* Sc3VCo4 [P4/mmm]: BEEF-vdW computed bandgap energy 0.00 eV
* V2AlC [P63/mmc], lattice parameters set to Ta2AlC values: r2SCAN+rVV10 computed bandgap energy 0.00 eV; vs measured: unstrained V2AlC (MAX phase, P63/mmc): band gap 0 eV (a metal, no gap)